First-principles data

DFT-r2SCAN run on SnGe2SiO8 in C2/m, -0.5% biaxial strain in the (001) plane finished: hole mass (harmonic mean over directions) = 1.387 m_e, energy relative to the unstrained cell = 0.758 meV/atom, mean in-plane stress, positive in tension = -2.184 GPa
DFT-PBE run on rhombohedral MgZnO2 in R3m (remark: doubtful) finished: hole mass (harmonic mean over directions) = 0.737 m_e
DFT-r2SCAN run on cubic Cs2LiSbI6 in Fm-3m, (001) plane strained biaxially by +1.5% finished: hole mass (harmonic mean over directions) = 0.892 m_e, energy relative to the unstrained cell = 1.456 meV/atom, mean in-plane stress, positive in tension = 0.344 GPa
DFT-PBE run on orthorhombic Ba3Ti2SnO9 in Cmmm, (001) plane strained biaxially by +1% finished: hole mass (harmonic mean over directions) = 1.233 m_e, energy relative to the unstrained cell = 2.233 meV/atom, mean in-plane stress, positive in tension = 2.800 GPa
rev-vdW-DF2 run on monoclinic Pb3SnO4 in Pm, (001) plane strained biaxially by +1% (remark: doubtful) finished: hole mass (harmonic mean over directions) = 1.021 m_e
DFT-PBEsol run on orthorhombic AuScSn2O6 in Pmm2, at a pressure of 2.5 GPa (remark: doubtful) finished: hole mass (harmonic mean over directions) = 2.069 m_e
DFT-PBE run on orthorhombic Hf3TiO8 in Cmmm (remark: doubtful) finished: hole mass (harmonic mean over directions) = 0.694 m_e
PBE+D3(BJ) run on monoclinic In8Se7S in Cm finished: hole mass (harmonic mean over directions) = 0.119 m_e
DFT-PBE run on monoclinic Zn2SeTe in Pm, (001) in-plane biaxial strain of -2.25%, no out-of-plane cell relaxation finished: hole mass (harmonic mean over directions) = 0.233 m_e
DFT-r2SCAN run on monoclinic TaNO in C2/m (remark: doubtful) finished: hole mass (harmonic mean over directions) = 1.144 m_e
DFT (LDA) run on rhombohedral ZnSiN2 in R3m, at a pressure of 5 GPa finished: hole mass (harmonic mean over directions) = 0.673 m_e
rVV10 run on hexagonal BN in P63/mmc, (0001) plane strained biaxially by +0.5% (remark: doubtful) finished: hole mass (harmonic mean over directions) = 1.185 m_e